Computed values

ZnCrF6 (space group R-3) by HISS → calculated band gap 4.50 eV
KScSiSe2S2 (space group P2_1), using the KYSiSe2S2 cell parameters by HSE → average nearest-neighbor distance ⟨d_NN⟩ 2.395 Å, average nearest-neighbor distance at the 7-coordinate Sc site 2.812 Å
TaCo2 (space group Fd-3m), +1.5% biaxial strain in the (001) plane, other dimensions held by r²SCAN (remark: doubtful) → E_strain 8.919 meV per atom, average of the two in-plane principal stresses (tension taken as positive) 7.115 GPa
Ni3Au2Zn3 (space group P-4m2), uniaxial strain ∥ [001]: +1.5% by r²SCAN → a 3.731 Å, lattice constant c 7.639 Å, calculated density 11.97 g/cm³, average nearest-neighbor distance ⟨d_NN⟩ 2.628 Å, shortest Au–X distance (X in the first shell) 2.623 Å, maximum first-shell bond length around gold 2.717 Å
AgAu3Al4O8 (space group R-3m) by GGA-PBEsol (remark: doubtful) → ε(0) 12.4
α-yttrium pyrosilicate, uniaxial strain ∥ [001]: -0.5% by HSE → calculated min. direct gap 6.685 eV
BaLaNaS3 (space group Cmcm) by WC → calculated band gap 1.83 eV
Cs2K2ZrSe4 (space group C222) by SevenNet-0+D3(BJ) (machine-learned potential) → formation energy per atom -1.18 eV atom⁻¹
cesium hexafluorostannate (Cs2SnF6) (space group Fm-3m) by r²SCAN → cell volume per atom 21.1 Å³/atom
Sc5In3 (space group P6_3/mcm) by MACE-MPA-0 (machine-learned potential) → lowest q = 0 optical phonon frequency ν_opt (minus sign if imaginary) 13.79 cm⁻¹
WTeO6 (space group Cmmm) by GGA-PBEsol → formation energy per atom -1.55 eV atom⁻¹
Mg2AgF5 (space group Cmcm) by GGA-PBEsol → ε(0) 6.4
8H-silicon carbide, sheared by +3.6% between the [11-20] and [1-100] axes by HSE → calculated band gap 2.36 eV [experiment: unstrained SiC (8H, P63mc): band gap = 2.86 eV (indirect, exciton gap)]
CdZnGeSe4 (space group I-4), biaxial ε_∥ = -4.5%, (001) plane by HSE → calculated min. direct gap 1.867 eV, E_strain 28.36 meV per atom, average of the two in-plane principal stresses (tension taken as positive) -4.106 GPa
Hg2CrAl3O8 (space group R-3m) by revTPSS → electron band mass 0.22 m₀
TaRu (space group P4/mmm) by r²SCAN → density of states within about 0.2 eV of the Fermi energy 0.915 states/eV per atom, Fermi velocity averaged over the Fermi surface 5.126 10⁵ m/s
MgCd2Te3 (space group Cc), uniaxial strain ∥ [010]: +0.5% by HSE → electron band mass 0.14 m₀
OsSbP (space group Pmn2_1) by SevenNet-l3i5 (machine-learned potential) → formation energy per atom -0.29 eV atom⁻¹
β-cuprous aluminate by PBEsol+D3(BJ) → calculated band gap 0.17 eV
Ba2Li6In (space group P-3m1), uniaxial strain ∥ [0001]: -3% by r²SCAN → cell volume per atom 29.2 Å³/atom
Ca4Ir2NiPtN4 (space group Fmmm) by PET-OMat-S (machine-learned potential) → incompressibility 109 GPa
AgCu2PTe4 (space group Aem2) by r²SCAN → formation energy per atom 0.02 eV atom⁻¹
ordered Mg0.25Cd0.25Hg0.5Te (space group P3m1) by HSE12 → calculated band gap 1.03 eV
rock-salt GaTe (space group Fm-3m), at 2 GPa by HSE → calculated band gap 0.00 eV [experiment: GaTe (layered, C2/m) at ambient pressure: band gap = 1.66 eV (300 K)]